Simulation summary

| crystal | case | theory | remark | result |
|---|---|---|---|---|
| bare (100) face of Si with tilted dimers in p(2×2) periodicity | one impact of a neutral 50 eV Xe atom, normal incidence, impact line 1.79 Å from a top Si atom and 0.84 Å from another Si atom 1.4 Å below the top, slab at 0 K | r2SCAN | not checked against measurements; a longer run might end differently; not converged with the k-mesh; one trajectory, not a mean | post-impact energy change, relaxed slab holding the Xe plus departed species at rest, referenced to the pristine slab plus free projectile 10.00 eV |
| Cl-covered GaN(0001), θ = 0.75 per top Ga atom | one impact of a neutral 25 eV Xe atom, normal-incidence trajectory, lateral offset 1.42 Å from Cl (1.8 Å above top) and 0.16 Å from Ga (0.1 Å below top), T = 0 K | r2SCAN | not checked against measurements; one trajectory, not a mean; too near zero to tell its sign | permanent energy change of the relaxed substrate and any sputtered or scattered species at rest, referenced to the unbombarded substrate and free projectile 0.00 eV |
| α-cristobalite SiO2(101) surface with 4.9 F atoms per nm² | one impact of a neutral 50 eV Ar atom, normal-incidence trajectory, lateral offset 0.67 Å from F (0.9 Å above top) and 1.21 Å from Si (0.6 Å below top), T = 0 K | PBEsol on r²SCAN geometries | not checked against measurements; one trajectory, not a mean | permanent energy change of the relaxed substrate and any sputtered or scattered species at rest, referenced to the unbombarded substrate and free projectile 3.08 eV |